Computed values

Compound, Symmetry, Theory, Computed smallest valence-to-conduction band gap at the same k-point [eV]
ClBr, P21/c, B3LYP, 2.997